## Rb2TeO2F4 (space group I4/m)
DFT-r2SCAN results
calculated smallest direct gap: 4.015 eV

## monoclinic C<sub>4</sub>H<sub>2</sub>N<sub>10</sub>O<sub>7</sub> (space group #7), at p = 1.5 GPa
r2SCAN+D3(BJ) results
hole effective mass (harmonic mean over directions): 2.750 m_e

## rhombohedral Cu<sub>2</sub>LuLaO<sub>6</sub> (space group #155), at p = 4 GPa
DFT-PBEsol results
average volume per atom: 11 Å3/atom

## monoclinic H<sub>4</sub>MnO<sub>2</sub>F<sub>2</sub> (space group #12)
DFT-HSE06 results
max. atomic spin moment m<sub>s</sub>: 4.256 μ_B
optical transition energy (median): 16.46 eV